DFT results

Formula	Case	Method	Remark	Result
gas-phase reaction MoO2(acac)2 + SiH(NH2)3 → MoH(O)2(acac) + Si(NH2)3(OC(CH3)(CHC(O)(CH3)))	second reactant: a molecular model of a hydride on nitride; surface modeled: silicon nitride; acac: acetylacetonate	ωB97X-D3(BJ)	-	Mo-H distance (new bond in the first product) 1.70 Å; Mo-H Mayer bond order (new bond in the first product) 0.92; Hirshfeld charge on the Mo in the first product 0.86 e; Si-O distance (new bond in the second product) 1.68 Å; Si-O Mayer bond order (new bond in the second product) 1.04; Hirshfeld charge on the Si in the second product 0.49 e
non-crystalline In–Ga–Zn oxide with [In]:[Ga]:[Zn] = 5:1:6	In atom (with a share of the trapped electrons; neighbours O at 2.09, 2.25 and 2.32 Å; H at 2.21 Å; nearest metal In at 2.88 Å; 1.92 Å from the defect) at an O vacancy with one H 2.5 Å away (charge -1; as H on metal; the missing O was bonded to 3 In; the metals nearest to the vacant site are In at 1.9 Å, In at 2.2 Å, In at 2.4 Å, In at 2.5 Å and Ga at 3.6 Å)	r2SCAN meta-GGA	such values missed their lab check, which had only other elements; a learned potential made the glass; it may ionize in a larger cell; metals trap two of the electrons, and in HSE06 such forms are almost never as stable as charge +1; includes a lasting rearrangement of the glass	quadrupole coupling C_Q of ¹¹⁵In -372 MHz; field-gradient asymmetry η 0.52
Al(N(CH3)2)3 adsorbed on Al/Cu-terminated θ-CuAl2(101)	-	optB88-vdW//rev-vdW-DF2	the same calculation in rev-vdW-DF2 missed its lab check	adsorption energy (negative if bound) -2.50 eV; formation energy (against Al(s), CH4(g), NH3(g) and H2(g)) 2.13 eV
amorphous In-Ga-O with In:Ga = 3:1	In atom (bonded to 6 O at 2.10 to 2.56 Å), defect-free quenched configuration #5	r2SCAN meta-GGA	such values missed their lab check, which had only other elements; a learned potential made the glass	quadrupole coupling C_Q of ¹¹⁵In 315 MHz; field-gradient asymmetry η 0.22
oxygen vacancy (V_O) close to the interface between amorphous SiO$_2$ and amorphous InGaZnO$_4$	1.5 Å from interface 2 on the amorphous SiO$_2$ side	HISS	one site in one model; one charge is only metastable; includes a wider rearrangement of the stack; the carrier is trapped on other atoms nearby; an unsure charge correction; the same calculation in HSE06 missed its lab check	transition level above valence band of amorphous InGaZnO4 (+2/0) 4.76 eV
unmodified rhodium (111)	ordered monolayer of the phosphonic acid C18H39O3P (R-PO(OH)2 → RPO3* + H2, R = octadecyl), 3.22 × 10¹⁴ molecules/cm², 1 per cell	optB88-vdW on rev-vdW-DF2 geometries	not checked against measurements; noisy by about 0.05 eV	work function of the uncoated surface 5.46 eV
NF$_3$ adsorbed on θ-TaN(0001) terminated by a complete layer of NH at the sites of the next N	intact molecule, surface coverage 1.12 nm^-2	r2SCAN+rVV10	not checked against measurements; an idealized termination; at best metastable, as a reacted form is lower in r2SCAN+rVV10	adsorption energy (negative if bound) -0.20 eV
single SnSe$_2$ sheet on a polar monolayer In$_2$Te$_3$ substrate of the α-In$_2$Se$_3$ structure type	√3×√3 polar layer rotated 30° and strained to the 2×2 SnSe$_2$ lattice, octahedrally coordinated side toward the overlayer, polarization away from it	r2SCAN+rVV10	not checked against measurements	valence band offset (SnSe2's edge minus the polar layer's) -0.382 eV; valence band edge of SnSe2 relative to the vacuum below the polar layer -5.344 eV; conduction band offset (SnSe2's edge minus the polar layer's) -0.229 eV; conduction band edge of SnSe2 relative to the vacuum below the polar layer -4.260 eV